Simulation summary

We ran rigid-ion Morse (force field) on SnGe₂SiO₈ (space group Pmmm) (uniaxially strained by +2% along [010], zero transverse strain) and found that its strain energy is 5.606 meV per atom and its uniaxial tensile stress (negative in compression) is 8.921 GPa.

When YSc₄AlN₆ (space group P4mm) (under biaxial strain of +1% in the (001) plane) is calculated with DFT (PBEsol), the strain energy is 2.522 meV per atom and the mean in-plane normal stress in the tension-positive convention is 3.741 GPa.